Calculations on SrCoO2 [P3121] with DFT-PBE yield a magnetic moment per atom of 0.8 μB/atom. With DFT-PBE, we obtain for the L12 NiFe3 (111) surface [Pm-3m, No. 221] (film thickness 4.0 Å) a magnetic moment per atom of 2.2 μB/atom.